{"formula": "Pu6In2C", "sg": "Fm-3m", "xc": "r2SCAN meta-GGA", "ρ_calc [g cm⁻³]": 12.52, "energy relative to the most stable decomposition products [meV atom⁻¹]": -36, "cohesive energy [eV/atom]": 3.98, "DOS(EF) [per eV per atom]": 0.71}
{"formula": "monoclinic TaSb₂(20-1) grown on orthorhombic Sr₃P₄(010)", "xc": "r2SCAN+rVV10", "remark": "this method failed a lab check: work of separation", "work of separation [J m⁻²]": 0.924}
{"formula": "cubic Ni₃Ge(111)/SiO₂(101) [I-42d] Schottky contact", "xc": "r2SCAN+rVV10 with HSE06 band edges", "remark": "this method failed a lab check: a barrier's change between two metals on one substrate", "electron injection barrier [eV]": 3.66, "hole injection barrier [eV]": 4.16}
{"formula": "cubic K₂Se(110)/tetragonal MgAs₄(103) heterojunction", "xc": "r2SCAN+rVV10 with HSE06 band edges", "valence-band offset (K₂Se minus MgAs₄) [eV]": -1.37, "conduction-band offset (K₂Se minus MgAs₄) [eV]": 0.192}
{"formula": "MgS₀.₀₆₂₅Se₀.₉₃₇₅/Zn₀.₁₂₅Cd₀.₈₇₅S₀.₈₇₅Te₀.₁₂₅ heterojunction, strained to InP (001)", "xc": "HSE06 + spin-orbit coupling", "conduction-band offset (Zn₀.₁₂₅Cd₀.₈₇₅S₀.₈₇₅Te₀.₁₂₅ minus MgS₀.₀₆₂₅Se₀.₉₃₇₅) [eV]": -1.13, "valence-band offset (MgS₀.₀₆₂₅Se₀.₉₃₇₅ minus Zn₀.₁₂₅Cd₀.₈₇₅S₀.₈₇₅Te₀.₁₂₅) [eV]": -0.714, "calculated band gap Eg of MgS₀.₀₆₂₅Se₀.₉₃₇₅ [eV]": 3.54, "calculated band gap Eg of Zn₀.₁₂₅Cd₀.₈₇₅S₀.₈₇₅Te₀.₁₂₅ [eV]": 1.70}
{"formula": "hexagonal Ta₂AlC(0001)/cubic SrZrO₃(110) Schottky contact", "xc": "r2SCAN+rVV10 with HSE06 band edges", "remark": "this method failed a lab check: a barrier's change between two metals on one substrate", "electron injection barrier [eV]": 0.404, "hole injection barrier [eV]": 4.44}
{"formula": "tetragonal CuGaS₂(103)/tetragonal CuInS₂(103) heterojunction", "xc": "r2SCAN+rVV10 with HSE06 band edges", "valence-band offset (CuGaS₂ minus CuInS₂) [eV]": -0.0517, "conduction-band offset (CuGaS₂ minus CuInS₂) [eV]": 0.944}
{"formula": "tetragonal Zn₃P₂(100) grown on cubic Si(100), fit 2", "xc": "r2SCAN+rVV10", "work of separation [J m⁻²]": 1.63, "d_min (film–substrate) [angstrom]": 2.30, "interfacial dipole [eV]": 0.0963}
{"formula": "α-Cr₂O₃(0001)/rhombohedral SnSb₂Te₄(0001) heterojunction", "xc": "r2SCAN+rVV10 with HSE06 band edges", "valence-band offset (Cr₂O₃ minus SnSb₂Te₄) [eV]": -1.62, "conduction-band offset (Cr₂O₃ minus SnSb₂Te₄) [eV]": 2.71}
{"formula": "KGdThTe₆", "sg": "Amm2", "xc": "r2SCAN meta-GGA", "total magnetic moment per atom [μB/atom]": 0.0}
{"formula": "cubic CsCl(110)/cubic Lu₂O₃(110) heterojunction", "xc": "r2SCAN+rVV10 with HSE06 band edges", "valence-band offset (CsCl minus Lu₂O₃) [eV]": -1.35, "conduction-band offset (CsCl minus Lu₂O₃) [eV]": -0.482}
{"formula": "cubic Laves phase PrPt₂(100) grown on fcc Co(100)", "xc": "r2SCAN+rVV10", "work of separation [J m⁻²]": 3.14, "d_min (film–substrate) [angstrom]": 2.49, "ΔΦ (PrPt₂ relative to Co) [eV]": -0.249}